Computed values

Crystal  System  Functional  Remark  Result
P-4m2 AlInP2(100) [zincblende (110)] on C2/c Nb2O5(100)  -  r²SCAN+rVV10 with HSE06 band edges  -  valence offset (film less substrate) 2.74 eV; conduction offset (film less substrate) 0.82 eV
Mo2B/3C-SiC(110)  -  r²SCAN with HSE06 band edges  this method failed its lab check  electron barrier 0.55 eV; hole barrier 1.67 eV
Zr5Si3/CdZnTe2(001)  -  r²SCAN with HSE06 band edges  this method failed a lab check: a barrier's change between two contacts on one III–V crystal; this method failed a lab check: a barrier's change between two nitrides or other such compounds on Si or Ge  electron barrier 0.74 eV; hole barrier 0.74 eV
PdZn on 3C-SiC(001)  -  r²SCAN with HSE06 band edges  this method failed its lab check  electron barrier 0.86 eV; hole barrier 1.36 eV
amorphous Sm0.9Nb0.1O1.6 on a GaN substrate  -  dielectric-dependent PBE0  a learned potential made the glass; 4f levels left out  theoretical insulator gap 5.394 eV
La3In on Cd2SeTe(001)  -  r²SCAN with HSE06 band edges  this method failed its lab check  electron barrier -0.15 eV; hole barrier 1.25 eV
CoGa3 on BP(110)  -  DFT (r2SCAN)  -  interface energy 1.58 J/m²
MgRu/amorphous HfO2 interface  -  DFT (r2SCAN)  a learned potential made the glass  work function of the parted electrode 3.333 eV; unrelaxed work of separation 2.246 J/m²
Cd/BAs(001)  -  DFT (r2SCAN)  -  interface energy 0.24 J/m²
tetragonal WO3(001)/tetragonal ZnGa2S4(100) interface  -  r²SCAN+rVV10  -  work of separation 0.16 J/m²; shortest distance across 2.96 Å; interface dipole 0.27 eV
B in place of Ge or Si at the interface of Si0.5Ge0.5 on Si(111)  1.95×10¹⁴ per cm²  DFT (r2SCAN)  the alloy is an ordered stand-in  energy relative to the main interface site (in place of Ge, in the interior of Si0.5Ge0.5) -0.02 eV; energy relative to the main interface site (in place of Si, in the interior of Si0.5Ge0.5) -0.05 eV
monoclinic MgWO4(110)/tetragonal CuBSe2(110) heterostructure  -  r²SCAN+rVV10 with HSE06 band edges  -  valence offset (film less substrate) -3.53 eV; conduction offset (film less substrate) -1.06 eV
cubic MgSe2(100)/cubic MnO(100) heterostructure  -  r²SCAN+rVV10 with HSE06 band edges  -  valence offset (film less substrate) -0.63 eV; conduction offset (film less substrate) -0.97 eV
Tl/6H-SiC(000-1)  -  r²SCAN with HSE06 band edges  this method failed its lab check  electron barrier 1.90 eV; hole barrier 1.01 eV
Imma NiFe2O4(100) [spinel (110)] on P-43m Cu3TaTe4(110)  -  r²SCAN+rVV10 with HSE06 band edges  -  valence offset (film less substrate) -1.21 eV; conduction offset (film less substrate) -0.33 eV
cubic VN(100)/tetragonal Ta2B(001) interface  -  r²SCAN+rVV10  -  work of separation 4.17 J/m²; shortest distance across 2.10 Å; contact potential -1.23 eV
largely disordered Rh3Y/amorphous ZrO2 interface, with 7 O/nm² at the interface  -  DFT (r2SCAN)  a learned potential made the glass; this method failed its lab check  effective work function 4.719 eV
ZrNi2Si2/AlGaSb2(001)  -  r²SCAN with HSE06 band edges  this method failed its lab check  electron barrier 0.63 eV; hole barrier 0.22 eV
ScRh/Si(110)  -  r²SCAN with HSE06 band edges  this method failed its lab check  electron barrier 0.24 eV; hole barrier 0.87 eV
Ti2AlC/Ge(111)  -  DFT (r2SCAN)  -  interface energy -0.24 J/m²
hexagonal CdSe(10-10)/tetragonal Sr4P2O(101) heterostructure  -  r²SCAN+rVV10 with HSE06 band edges  -  valence offset (film less substrate) -0.53 eV; conduction offset (film less substrate) -0.97 eV
vertical arsenene/SnS2 heterostructure of monolayers  -  r²SCAN+rVV10  -  binding energy 11.78 meV/Å²; spacing 3.556 Å; interface dipole 0.029 eV
TiSe/6H-SiC(000-1)  -  DFT (r2SCAN)  -  interface energy 1.99 J/m²
GaSb/CdSe on CdSe(110)  -  HSE06 + SOC  -  hole barrier from the first layer into the second 1.482 eV; theoretical first layer's gap 0.577 eV; theoretical second layer's gap 1.387 eV
InxAl1−xAs (x = 0.875)/GaSb interface on GaSb(110)  -  HSE06 + SOC  -  electron barrier from the first layer into the second 0.825 eV; hole barrier from the first layer into the second -0.636 eV; theoretical first layer's gap 0.404 eV; theoretical second layer's gap 0.593 eV
vertical MoxW1−xS2 (x = 0.25)/HfSeS heterostructure of monolayers  -  r²SCAN+rVV10  -  binding energy 15.80 meV/Å²; spacing 3.353 Å; interface dipole -0.025 eV
cubic NiSi2(110)/tetragonal Ni3P(110) interface  -  r²SCAN+rVV10  -  work of separation 2.51 J/m²; shortest distance across 2.17 Å; contact potential -0.18 eV
P21 Te2O5(001) on Cmc21 Si2N2O(110)  -  r²SCAN+rVV10 with HSE06 band edges  -  valence offset (film less substrate) -0.53 eV; conduction offset (film less substrate) -3.85 eV
crystalline Zr3NbN4/amorphous HfSiO4 interface, with 4.5 O/nm² at the interface  -  r²SCAN with HSE06 band edges  a learned potential made the glass; doubtful  hole barrier 3.895 eV
film of orthorhombic NiGe(101) on rhombohedral YOF(0001)  -  r²SCAN+rVV10 with HSE06 band edges  this method failed a lab check: a barrier's change between two metals on one substrate  electron barrier 3.47 eV; hole barrier 3.19 eV
tetragonal MgF2(100)/orthorhombic CaTiO3(001) heterostructure  -  r²SCAN+rVV10 with HSE06 band edges  -  valence offset (film less substrate) -2.59 eV; conduction offset (film less substrate) 3.12 eV
TaPt2 on α-Ga2O3(0001)  -  r²SCAN with HSE06 band edges  this method failed its lab check  electron barrier 0.75 eV; hole barrier 3.87 eV